When the (0 0 1) surface plane of high-temperature clinoenstatite (magnesium metasilicate) (thickness t = 4.9 Å) is calculated with DFT (r2SCAN), the ionization energy is 6.01 eV. When Zn on the Al site in β-lithium aluminide (Zn doping level: 12.5%) is calculated with DFT (r2SCAN) (remark: doubtful), the density of states within about 0.4 eV of the Fermi level is 0.150 states/eV per atom.